Simulation summary

Rb₂NaInBr₆ in I4/m / r2SCAN+rVV10 / in-plane (ab) electron effective mass: 0.53 mₑ / electron m* (∥ c): 0.43 mₑ